DFT results

Task: estimate the revTPSS result for SrPbTi2O6 (P4/mmm) (-0.75% biaxial strain in the (001) plane).
Answer: volume per atom 12.1 Å³ per atom

Q: What does GW (G0W0@PBE) give for SnSiO₄ (Cmmm) (+0.5% biaxial strain in the (010) plane)?
A: The computed band gap E_g is 3.96 eV.

Task: estimate the PBE result for YInN₂ (P3m1).
Answer: volume per atom 17.2 Å³ per atom

Q: What does PBE give for Sn2ZrTiO6 (P4mm)?
A: The volume per atom is 14.3 Å³ per atom.

Q: What does GFN1-xTB (tight binding) give for TaW3Se8 (Pmm2) (remark: without LO-TO splitting)?
A: The maximum zone-center phonon frequency (no LO-TO splitting) is 304 cm⁻¹.

Q: What does HSE06 give for iron selenide (FeSe) (Fm3̄m) (remark: not the ground state)?
A: The largest local magnetic moment (spin contribution) is 3.669 μB.

Q: What does PBE0 give for antimony trisulfide (Sb₂S₃) (Pnma) (+1.5% uniaxial strain along [010], other dimensions held)?
A: The computed direct gap E_g,dir is 2.504 eV.
In experiments on unstrained Sb2S3 (Pnma), the smallest direct gap is 1.72 eV (single crystal, optical absorption).

Q: What does PBEsol give for Fe₄AsP (P4mm) (-2.4% biaxial strain in the (001) plane)?
A: The strain perpendicular to the (001) plane is 2.184 %.

Task: estimate the HSE06@PBE result for epsilon-bismuth oxide (+0.5% biaxial strain in the (100) plane).
Answer: computed direct gap E_g,dir 3.345 eV
In the lab, unstrained Bi2O3 (β, tetragonal, P-421c) shows a band gap of 2.58 eV.

Q: What does PBEsol give for SiSn (Imm2)?
A: The enthalpy of formation is 0.15 eV per atom.

Q: What does PBEsol give for MnCo₃Pt₂Pd₂ (Pmmm)?
A: The ρ_calc is 13.39 g/cm³, the avg. NN distance r_NN is 2.562 Å, the unit-cell parameter a is 3.698 Å, the length of lattice vector b is 3.760 Å, the length of lattice vector c is 7.445 Å and the average Co-site bond length (12 nearest neighbors) is 2.617 Å.

Q: What does MACE-MPA-0 (machine-learned potential) give for LaYAl2O6 (P4/mmm)?
A: The lowest optical phonon frequency at Γ (imaginary shown as negative) is -62.88 cm⁻¹.

Task: estimate the PET-OMat-S (machine-learned potential) result for PbIrPAs (P3m1) (+1% biaxial strain in the (0001) plane).
Answer: volume per atom 24.8 Å³ per atom

Task: estimate the r2SCAN+D3(BJ) result for Ca₂SbTaO₆ (I4/m) (at 6 GPa).
Answer: directionally averaged hole effective mass (harmonic mean) 0.352 m₀

Q: What does PBE give for Cr₂CN (P6̄m2) (-1.5% uniaxial strain along [0001])?
A: The electronic density of states near the Fermi level (within about 0.2 eV) is 0.488 states/eV per atom, the E(ε) − E(0) is 4.536 meV atom⁻¹ and the uniaxial stress (+ tensile, − compressive) is -11.47 GPa.

Q: What does PBEsol give for AgSi4 (Fmmm)?
A: The volume per atom is 17.3 Å³ per atom.

Q: What does AM05 give for SbO (Pm3̄m)?
A: The K_0 is 111 GPa.

Task: estimate the PBEsol result for MnFeCo2 (P2/m) (+2.4% biaxial strain in the (010) plane).
Answer: volume per atom 11.3 Å³ per atom

Q: What does SCAN give for L10 AuAg (P4/mmm) (-3% uniaxial strain along [100])?
A: The electronic density of states near the Fermi level (within about 0.2 eV) is 0.263 states/eV per atom and the mean carrier speed at the Fermi energy is 13.21 10⁵ m/s.

Q: What does PBEsol give for MgPbSe2 (R-3m)?
A: The unit-cell parameter a is 4.074 Å, the length of lattice vector c is 20.32 Å, the ρ_calc is 6.643 g/cm³ and the avg. NN distance r_NN is 2.837 Å.

Task: estimate the PBEsol result for InSc₃O₆ (Cm).
Answer: ρ_calc 4.678 g/cm³, avg. NN distance r_NN 2.042 Å, unit-cell parameter a 11.90 Å, length of lattice vector b 3.176 Å, length of lattice vector c 6.779 Å and lattice angle β of the conventional cell 106.7 °

Task: estimate the PBE+D3(BJ) result for WMoSe₂Te₂ (P3m1).
Answer: computed band gap E_g 0.61 eV

Task: estimate the PBE result for Ti2ZrTa2Si5 (R3m).
Answer: computed band gap E_g 0.00 eV

Task: estimate the HSE06 result for CaPbZrTiO₆ (Amm2) (remark: doubtful: it includes the strain energy of another functional's geometry).
Answer: ΔE vs. Pm order 3.154 meV atom⁻¹

Q: What does PBE give for PbIn (R3̄m)?
A: The (ρλ)_ab is 9.669 10⁻¹⁶ Ω m² and the bulk resistivity × MFP, c direction is 10.38 10⁻¹⁶ Ω m².

Q: What does PBE+D2 give for Sb₂Se₂Te (R3̄m) (-2% biaxial strain in the (0001) plane)?
A: The computed band gap E_g is 0.16 eV.

Task: estimate the AM05 result for sulfur (S) (Pm3̄m) (+0.5% uniaxial strain along [111]) (remark: doubtful: the k-mesh, or the interpolation on it, may be too coarse).
Answer: E(ε) − E(0) -0.126 meV atom⁻¹ and uniaxial stress (+ tensile, − compressive) -0.195 GPa

Q: What does PBEsol give for SrMg₂CO (P3m1) (-2.4% biaxial strain in the (10-10) plane) (remark: doubtful)?
A: The maximum distance from Mg to its first-shell neighbors is 2.268 Å.

Task: estimate the r2SCAN result for NiCu₅ (C2/m) (-1% biaxial strain in the (001) plane).
Answer: volume per atom 11.1 Å³ per atom

Task: estimate the PBE+D3(BJ) result for Hf₂S₂SeTe (P3m1).
Answer: ρ_calc 7.183 g/cm³, avg. NN distance r_NN 2.612 Å, unit-cell parameter a 3.686 Å, length of lattice vector c 12.34 Å and average Hf-site bond length (6 nearest neighbors) 2.654 Å

Task: estimate the PBEsol result for magnesium germanium nitride (MgGeN₂) (R3m) (-0.75% biaxial strain in the (0001) plane).
Answer: lowest optical phonon frequency at Γ (imaginary shown as negative) 147.4 cm⁻¹

Task: estimate the PBEsol result for Rb₂TaNbO₆ (Pm) (on the lattice of K2TaNbO6).
Answer: avg. NN distance r_NN 2.113 Å and average Rb-site bond length (12 nearest neighbors) 2.825 Å